Simulation summary

Crystal & Case & Functional & d$_{avg}$(Os–C) [Å] & d$_{avg}$(Os–O) [Å] & Shortest F···H contact between neighbouring molecules [Å] & Shortest O···H contact between neighbouring molecules [Å] & min. intermol. F-F dist. [Å] & Shortest Os···C contact between neighbouring molecules [Å] \\
\hline
solid Os(tfac)2(CO)2 & hypothetical molecular crystal isostructural with the Ru analogue, space group P$\bar{1}$, 2 f.u. per primitive cell, ordered approximation to a disordered crystal & rev-vdW-DF2 & 1.873 & 2.079 & 2.25 & 2.38 & 2.75 & 4.32 \\